Q: What does DD-r2SCAN give for Rh_Sn in rutile stannic oxide in P42/mnm (global-minimum configuration found for each charge state) (remark: the supercell may bias an open shell's anisotropy; not checked against measurements)?
A: The slope of the formation energy with tensile biaxial strain in the (001) plane (charge 0) is 95 meV/% and the slope of the formation energy with tensile strain under uniaxial stress along [100] (charge 0) is 19 meV/%.

Q: What does harmonic transition-state theory on rev-vdW-DF2 give for SiH2Cl2* → SiH2Cl* + Cl* on Co/Si-terminated CoSi(100) with 1.9 EtCp/nm² preadsorbed (A = 1.56 nm²) (remark: this method missed its lab check on clean surfaces' barriers; the barrier may be too high, as the path starts above the reactants' lowest state)?
A: The log10 of the backward rate constant in s⁻¹ (300 °C, per site at unit coverages) is 5.4 and the log10 of the reaction probability per collision from the gas (300 °C, if the layer doesn't block it) is 0.0.

Task: estimate the PBEsol ΔSCF on r2SCAN+rVV10 geometries result for a Zr atom (bonded to 4 N, and to 2 O of the surface) of intact adsorbed Zr(NMe2)4 on clean m-ZrO2(-111) (surface concentration Γ = 0.75 nm⁻²) (remark: its lab check passed, but had no case like this; its calibration, in a metal, may not carry over; at best metastable, as a reacted form is lower; less sure for a transition metal in a compound).
Answer: core-level Zr 3d5/2 binding energy (from the vacuum level of the adsorbate-free surface, calibrated to one measured line) 185.35 eV

Task: estimate the DLPNO-CCSD(T)/CBS//B3LYP-D4 plus ωB97M-V/SMD solvation result for the aqueous cleavage of the Si-Si bond of Si(SiH3)F2-SiH3 (a cluster model of silicon) by F⁻ (no further explicit waters, etchant at 1 mol/L, associative path) (remark: this method missed its lab check; no saddle was found, so a constrained structure stands in for it; with so few waters the separated reactants lie too high, so the etchant seems too reactive).
Answer: Gibbs energy of the first transition state relative to the separated reactants (Si-F forms, 25 °C) 18.4 kJ/mol and Gibbs energy of the second transition state relative to the separated reactants (Si-Si breaks, 25 °C) -27.8 kJ/mol

Q: What does RPBE//rev-vdW-DF2 give for SiH2I2 adsorbate on the Si-terminated (011) surface of IrSi (axis setting b < a < c) precovered with 8.3 I atoms per nm² (A = 1.57 nm²) (remark: the same calculation in rev-vdW-DF2 missed its lab check on clean surfaces; an adsorbed state may be short-lived; it may split as it lands; it binds differently on the clean surface)?
A: The change in adsorption energy from the clean surface (positive if weaker) is 0.02 eV.

Task: estimate the LAK on r2SCAN geometries result for an O atom (bonded to 3 Ga; 2.61 Å from the defect) at an O vacancy with one H 2.5 Å away (charge -1; as H on metal; the missing O was bonded to 3 Ga; the metals nearest to the vacant site are Ga at 1.1 Å, Ga at 1.6 Å, Ga at 2.5 Å, Ga at 3.1 Å and Ga at 3.4 Å) in Ga2O3 with an amorphous structure (remark: such values missed their lab check; a learned potential made the glass; metals trap two of the electrons).
Answer: quadrupole coupling C_Q of ¹⁷O 5.24 MHz

Q: What does r2SCAN+rVV10 give for Cl/Si0.5Ge0.5(100)-p(2×2) (buckled dimers) at 8.2 Cl nm⁻², from the clean surface (cell area 1.23 nm²) (remark: a rebuilt layer, which a real surface needn't reach; one random arrangement of the alloy)?
A: The mean Bader charge before the modification (surface Si bonded to 1 Cl of the added atoms) is 0.06 e, the mean Bader charge after the modification (surface Si bonded to 1 Cl of the added atoms) is 0.78 e, the mean length of the intact back bonds to Ge, Si before the modification (surface Si bonded to 1 Cl of the added atoms) is 2.370 Å and the mean length of the intact back bonds to Ge, Si after the modification (surface Si bonded to 1 Cl of the added atoms) is 2.404 Å.

Q: What does r2SCAN+rVV10 give for layered hexagonal AlN co-doped with 8.33 cat% Zn and 8.33 cat% Ti, held flat (film constrained in plane to the (0001) net of the wurtzite phase, equibiaxial strain +2%, alloy modeled by one Al40Zn4Ti4N48 SQS) (remark: not checked against measurements)?
A: The lattice constant a is 3.200 Å and the lattice constant c is 4.357 Å.